Simulation summary

crystal, functional, W-Cl bond length to the leaving ligand in the reactant [Å], total Wiberg-Mayer bond index to the leaving ligand, relaxed stretching force constant of the bond being broken [N/m], total Bader charge of the departing ligand in the reactant complex [e], ΔE_elec for dissociation into unrelaxed fragments [kJ/mol]
gas-phase reaction WCl3(NH2)3 → WCl2(NH2)3 + Cl, PBE0-D3(BJ), 2.350, 0.74, 177, -0.57, 400
gas-phase reaction WFCl5 → WFCl4 + Cl, PBE0-D3(BJ), 2.280, 0.94, 235, -0.43, 327